DFT results

Task: estimate the harmonic transition-state theory on RPBE//rev-vdW-DF2 result for NO* dissociation to N* and O* on the Mo(110) surface (remark: no saddle was found on the path).
Answer: lg(k_fwd/s⁻¹) at 200 °C 13.0, lg(k_fwd/s⁻¹) at 300 °C 13.1, lg(k_fwd/s⁻¹) at 400 °C 13.1 and log₁₀(k_−1/s⁻¹), reverse step, per site with θ = 1 for each reacting adsorbate, T = 300 °C -14.2